{"compound": "RhNi7", "space_group": "Fm-3m", "system": "-1.6% biaxial strain in the (001) plane", "method": "v2-sregTM", "net magnetic moment [μB per atom]": 0.70}
{"compound": "Cr4CN", "space_group": "I-4m2", "method": "PBEsol+DMFT", "largest lasting moment of a d shell in the paramagnet [μB]": 0.390, "largest instantaneous moment of a d shell [μB]": 2.037, "mass enhancement of the quasiparticles": 1.476}